First-principles data

## orthorhombic Ti<sub>4</sub>VCN<sub>4</sub> [Immm, orthorhombic]
PBEsol results
atomic volume: 9.2 Å^3/atom

## Pt6GeGaSi [P-6]
optB88-vdW results
atomic volume: 15.6 Å^3/atom